Simulation summary

Within HSE06, a Cu_i center in chalcostibite copper antimony disulfide (Pnma) is found to have an E(+1/−1) - E_VBM of 1.16 eV and an E_CBM - E(+1/−1) of 0.46 eV.

Within HSE06, a Ta_Po center in polonium dioxide (Fm-3m) is found to have an E(+1/0) - E_VBM of 2.58 eV and an E_CBM - E(+1/0) of 0.00 eV.

Within r²SCAN, the AgCaBa(010) surface (P21/c) (terminated by Ag over Ba) is found to have a perpendicular relaxation of the outermost silver atoms away from the slab's central plane of -0.55 Å.

A Co_Zn center in wurtzite-kesterite copper zinc silicon sulfide was studied in HSE06, where its E(0/−1) - E_VBM equals 2.04 eV and its E_CBM - E(0/−1) equals 1.01 eV.